## butanal adsorbed on β-Si3N4(0001) with 6.0 NH2 and 6.0 NH per nm², coverage 0.67 per nm², reacted: C4H10NO (with NH2 from the surface, on Si)
RPBE-D3//r²SCAN+rVV10 results
remark: not checked against measurements; other products may be lower
ΔE_ads, reactive, from the gas phase (exothermic < 0): -0.84 eV

## NO adsorbed on bare NiSi(010), in the setting Pnma, whose b is the shortest axis, coverage 0.89 per nm², reacted: split into N (on Ni and Si) and O (on Si), 1 N-O bond opened
r²SCAN+rVV10 results
remark: not checked against measurements; the thin slab distorts; the surface is metastable, as it has a lower form; other products may be lower
ΔE_ads, reactive, from the gas phase (exothermic < 0): -6.07 eV

## acetic acid adsorbed on Si(110), with one H on each top Si atom, coverage 0.80 per nm², reacted: C2H5O2 (with H from the surface, on Si)
ωB97M-V//r²SCAN+rVV10 results
remark: not checked against measurements; other products may be lower
ΔE_ads, reactive, from the gas phase (exothermic < 0): -1.11 eV

## BCl3 adsorbed on GaN(0001), with OH on three in four of the top Ga atoms and H2O on the rest, coverage 0.95 per nm², reacted: split into BOHCl2 (with OH from the surface, unbound) and Cl (on Ga), 1 B-Cl bond opened
HSE06-D3//r²SCAN+rVV10 results
remark: not checked against measurements; the slab has an unscreened polarization field; the surface is metastable, as it has a lower form; other products may be lower
ΔE_ads, reactive, from the gas phase (exothermic < 0): -2.00 eV

## H2Se adsorbed on bare Ir(111), coverage 0.98 per nm², reacted: split into Se (on Ir) and 2 × H (on Ir), 2 Se-H bonds opened
vdW-DF2 results
remark: the same calculation in r2SCAN+rVV10 missed its lab check; other products may be lower
ΔE_ads, reactive, from the gas phase (exothermic < 0): -2.24 eV

## Si(OEt)4 adsorbed on bare amorphous InGaZnO4, coverage 0.86 per nm², reacted: split into SiC6H15O3 (on O and Zn) and C2H5O (on Zn), 1 Si-O bond opened
ωB97M-V//r²SCAN+rVV10 results
remark: not checked against measurements; one small patch, and a learned potential made the glass; other products may be lower
ΔE_ads, reactive, from the gas phase (exothermic < 0): -3.32 eV

## Ta(NtBu)(NEt2)3 adsorbed on bare monoclinic ZrO2(-111), coverage 0.56 per nm², reacted: split into TaC12H29N3 (on O and Zr) and C4H10N (on Zr), 1 Ta-N bond opened
rev-vdW-DF2//r²SCAN+rVV10 results
remark: not checked against measurements; other products may be lower
ΔE_ads, reactive, from the gas phase (exothermic < 0): -2.38 eV

## ZnEt2 adsorbed on fluorinated bixbyite In2O3(111), with 3.4 bridging F per nm², coverage 0.56 per nm², reacted: split into ZnC2H5 (on F and O) and C2H5 (on O), 1 Zn-C bond opened
r²SCAN+rVV10 results
remark: not checked against measurements; electrons probably enter the slab's conduction band, so it's sensitive to the cell and method; other products may be lower
ΔE_ads, reactive, from the gas phase (exothermic < 0): -1.45 eV

## CO adsorbed on Si0.5Ge0.5(100)-(2×1), with one H on each dimer atom, coverage 0.82 per nm², reacted: its C on 1 Ge and 1 Si, inserted into a surface bond, and in the surface 1 Ge-Si bond opened
rev-vdW-DF2//r²SCAN+rVV10 results
remark: not checked against measurements; one random arrangement of the alloy; other products may be lower
ΔE_ads, reactive, from the gas phase (exothermic < 0): -0.25 eV

## SiMe3(NEt2) adsorbed on amorphous SiO2 with 4.1 OH per nm², coverage 0.69 per nm², reacted: SiC7H20N (with H from the surface, unbound)
HSE06-D3//r²SCAN+rVV10 results
remark: the same calculation in r2SCAN+rVV10 missed its lab check; one small patch, and a learned potential made the glass; the surface is metastable, as it has a lower form; other products may be lower
ΔE_ads, reactive, from the gas phase (exothermic < 0): -1.15 eV

## MeSO3H adsorbed on amorphous Al2O3 with 7.2 OH per nm², coverage 0.90 per nm², reacted: split into CH3SO3 (on Al) and H (on O), 1 O-H bond opened
ωB97M-V//r²SCAN+rVV10 results
remark: not checked against measurements; one small patch, and a learned potential made the glass; the surface is metastable, as it has a lower form; other products may be lower
ΔE_ads, reactive, from the gas phase (exothermic < 0): -2.24 eV

## SiH2Cl2 adsorbed on fluorinated β-Ga2O3(010), with 2.9 terminal F and 8.7 bridging F per nm², coverage 0.73 per nm², reacted: split into SiH2FCl (with F from the surface, unbound) and Cl (on Ga), 1 Si-Cl bond opened
RPBE-D3//r²SCAN+rVV10 results
remark: not checked against measurements; the surface is metastable, as it has a lower form; other products may be lower
ΔE_ads, reactive, from the gas phase (exothermic < 0): -0.74 eV